Computed values

r2SCAN ΔSCF on r2SCAN+rVV10 geometries run on adsorbate-free Ru (0001) facet, surface Ru atom (bonded to 9 Ru, and to Al of the adsorbate; level with the adsorbate-free surface's top heavy atom) beside intact adsorbed AlEt3, areal coverage of 0.99 per square nanometer (remark: its lab check passed, but had no case like this; partly dissociated, with a bond stretched by over 18%) finished: Ru 3d5/2 core-electron binding energy (CEBE) from E_F on a scale anchored to one measured line = 279.53 eV, ΔBE(Ru 3d5/2) vs. the substrate peak = -0.46 eV, ΔBE_initial(Ru 3d5/2) vs. substrate peak = -0.42 eV, final-state term of ΔE_B(Ru 3d5/2) relative to the substrate peak = -0.04 eV
r2SCAN ΔSCF on r2SCAN+rVV10 geometries run on bare RuAl(110), surface Ru atom (bonded to 6 Al and 4 Ru, and to Al of the adsorbate; level with the adsorbate-free surface's top heavy atom) beside reacted AlMe2(OiPr) (split into C4H10AlO (on Al and Ru) and CH3 (on Ru)), coverage 1.00 per nm² (remark: its lab check passed, but had no case like this; its calibration, in a metal, may not carry over; other products may be lower) finished: Ru 3d5/2 core-electron binding energy (CEBE) from E_F on a scale anchored to one measured line = 278.54 eV